First-principles data

We ran r²SCAN on the iron aluminum boride Fe6AlB2 (Immm, #71) and found that its maximum magnetic moment on an individual atom is 2.60 Bohr magnetons, its volume magnetization μ0M is 1.78 T, its absolute spin polarisation at the Fermi level is 40 % and its energy gain of the FM state over the most stable alternative spin configuration is 110 meV per magnetic atom.
When intermetallic LaMg2Bi2 (P-3m1, #164) is calculated with PBEsol, the ΔEf is -0.53 eV/atom.
We ran r²SCAN on the (40-1) surface of TiW4 (C2/m) and found that its surface formation energy is 3.16 J m⁻².
We ran r²SCAN+U on the lithium titanium oxide Li4Ti5O12 (C2/c, #15) and found that its net magnetic moment μ is 0.00 Bohr magnetons per atom.
When Nb4H3Se2S6 (P63/mmc, #194) is calculated with LDA, the shear modulus μ is 37 GPa and the elastic modulus is 92 GPa.
We ran r²SCAN+rVV10 on an antiperovskite Sr3BiN(110) slab (remark: may be polar) and found that its surface formation energy is 1.39 J m⁻².
We ran Boltzmann equation in the hybrid HSE06 on perovskite GdGaO3 and found that its coherence (tunnelling) conductivity normalised to total κL at room temperature (HSE06 + BTE) is 8.06 % and its average phonon broadening relative to mode frequency at room temperature from the BTE with the HSE06 hybrid functional is 2.43 %.
We ran r²SCAN on the (11-20) facet of barium magnesium iridium oxide Ba3MgIr2O9 (P63/mmc, #194) and found that its surface formation energy is 0.97 J m⁻².
We ran r²SCAN on the scandium niobium germanide Sc2Nb3Ge3 (Amm2, #38) and found that its bulk elastic modulus is 140 GPa.
When Ni7(PO4)6 (P-1, #2) is calculated with r²SCAN+U (remark: the magnetic order is undecided), the net magnetic moment μ is 0.27 Bohr magnetons per atom.
We ran r²SCAN on the magnesium nickel germanide MgNi2Ge2 (I4/mmm, #139) and found that its net magnetic moment μ is 0.00 Bohr magnetons per atom.
When the (100) surface of Bi4O5I2 (P21/c) is calculated with r²SCAN+rVV10, the surface formation energy is 0.30 J m⁻².